First-principles data

Formula	Case	Theory	Remark	log10 of the reactive sticking coefficient at 300 °C, neglecting site blocking by the layer
the reaction Ru(dmbd)(CO)3* → Ru(CH3C(CH)C(CH2)CH3)(CO)3* + H* on Ru(0001) precovered with 3.8 CO per nm²	1.59 nm² cell, dmbd: 2,3-dimethylbutadiene	harmonic transition-state theory on optB88-vdW//rev-vdW-DF2	the same calculation in rev-vdW-DF2 missed its lab check on clean surfaces' barriers; may be too fast, as any rise to the separated fragments isn't counted	0.0
dissociation of adsorbed HCHO into adsorbed HCO and H on Ir(111) at an EtCp precoverage of 1.9 nm⁻²	A = 1.61 nm²	harmonic transition-state theory on optB88-vdW//rev-vdW-DF2	the same calculation in rev-vdW-DF2 missed its lab check on clean surfaces' barriers; any barrier to entering the layer is left out; the saddle is mainly another motion than the bond's breaking	0.0